First-principles data

compound & space group & system & theory & remark & result \\
\hline
4H-silicon carbide & - & B substituting for Si complexed with O in an interstitial position, 4H polytype, charge 0, C1 but nearly Cs symmetry, local vibrational mode: the 3rd highest of 3 & r2SCAN meta-GGA & may lie within the host's longitudinal optical band & ¹¹B→¹⁰B isotope shift of the harmonic frequency for the defect's B atom 7.4 cm-1; harmonic ¹⁶O → ¹⁸O isotope shift for the defect O atom -9.4 cm-1; isotopic shift Δω in the harmonic approximation (¹³C relative to ¹²C at a site 1.45 Å from the O of the defect) -12.4 cm-1 \\
wurtzite gallium(III) nitride & P6$_3$mc, hexagonal & B substituting for Ga complexed with Be in an interstitial position, charge 0, C1 but nearly Cs symmetry, local vibrational mode: the 2nd highest of 13 & r2SCAN meta-GGA & - & ¹¹B→¹⁰B isotope shift of the harmonic frequency for the defect's B atom 31.0 cm-1 \\
hexagonal lanthana & P-3m1, trigonal & N substituting for O complexed with the La vacancy, charge +1, at a 4-fold site of O, C1 symmetry, local vibrational mode: the highest of 3 & r2SCAN meta-GGA & its lab check passed, but had no case like this & harmonic wavenumber shift Δν for ¹⁵N-for-¹⁴N substitution at the defect's nitrogen atom -19.7 cm-1 \\
wurtzite aluminum nitride & P6$_3$mc, hexagonal & C substituting for N complexed with C substituting for N, charge +3, Cs symmetry, local vibrational mode: the only one, mainly a stretch of C-C & r2SCAN meta-GGA & - & Δω$_{harm}$ (¹²C→¹³C at both defect C atoms) -56.0 cm-1 \\